Crystal & Space group & System & Functional & Remark & Ionisation energy [eV] \\
\hline
Ca5ZnO6 & C2/m & (010) surface, 10.0 Å film & vdW-DF3-opt2 & - & 3.82 \\
KCNS & - & (010)-oriented slab, about 13 Å thick, with selenium in place of the outermost sulfur & MS2 & - & 6.06 \\
(100)-oriented BeZn2Te3 surface & Imm2 & 4.2 Å slab & HSE12 & - & 6.15 \\
ordered PtS1.5Se0.5 & Cm & two-dimensional crystal, layer count 1 & r2SCAN-L & doubtful & 6.39 \\